Calculated properties

[r2SCAN] MoRh4 (space group I4/m): ΔEf = -0.14 eV atom⁻¹
[r2SCAN] CrPd2 (space group Pnma): ΔEf = -0.16 eV atom⁻¹
[r2SCAN] monoclinic AgAu₂F₈ (space group C2, monoclinic): ΔEf = -1.21 eV atom⁻¹
[r2SCAN] monoclinic Ge₂Ru (space group C2/m, monoclinic): ΔEf = -0.18 eV atom⁻¹
[r2SCAN] monoclinic BCo₂Ta (space group P2₁/c, monoclinic): ΔEf = -0.43 eV atom⁻¹
[r2SCAN] monoclinic ScTi₂Zn₂ (space group C2/m, monoclinic): ΔEf = -0.21 eV atom⁻¹
[r2SCAN] cubic NpO₈Ra₆ (space group Fm3̄m, cubic): ΔEf = -2.76 eV atom⁻¹
[r2SCAN] Zr2P (space group Pnma): ΔEf = -1.18 eV atom⁻¹
[r2SCAN+rVV10] orthorhombic Cl₂I₂In₂Sn (space group Immm, orthorhombic): ΔEf = -0.76 eV atom⁻¹
[r2SCAN+rVV10] triclinic C₁₇H₁₄BrMnN₂O₄S (space group P1̄, triclinic): ΔEf = -0.22 eV atom⁻¹
[r2SCAN+rVV10] LaVSe4 (space group P-1): ΔEf = -1.31 eV atom⁻¹
[r2SCAN] trigonal CsF₆RbSe (space group P3m1, trigonal): ΔEf = -2.40 eV atom⁻¹
[r2SCAN] SrB2Se4 (space group P21/c): ΔEf = -0.81 eV atom⁻¹
[r2SCAN] monoclinic Ir₂La₅Ru (space group Cm, monoclinic): ΔEf = -0.55 eV atom⁻¹
[r2SCAN+rVV10] tetragonal ILi₂RbTe (space group I4mm, tetragonal): ΔEf = -1.33 eV atom⁻¹
[r2SCAN] monoclinic Na₈P₂S (space group C2/m, monoclinic): ΔEf = -0.66 eV atom⁻¹
[r2SCAN+rVV10] rhombohedral Sb₂ScY (space group R3̄m, rhombohedral): ΔEf = -1.26 eV atom⁻¹
[r2SCAN] rhombohedral Cd₂F₆LiNa (space group R3, rhombohedral): ΔEf = -2.68 eV atom⁻¹
[r2SCAN] orthorhombic Al₅CuLaNi (space group Imm2, orthorhombic): ΔEf = -0.53 eV atom⁻¹
[r2SCAN] Sc12Ni6Au (space group Im-3): ΔEf = -0.39 eV atom⁻¹
[r2SCAN] rhombohedral Ir₃Sn₂Zr₂ (space group R3m, rhombohedral): ΔEf = -0.75 eV atom⁻¹
[r2SCAN] hexagonal As₃Sc₁₀Se₃ (space group P6̄2m, hexagonal): ΔEf = -1.22 eV atom⁻¹
[r2SCAN] cubic Ag₃Ga₈ (space group Pm3̄m, cubic): ΔEf = 0.09 eV atom⁻¹
[r2SCAN] orthorhombic CuNi₅Rh₆ (space group Immm, orthorhombic): ΔEf = 0.05 eV atom⁻¹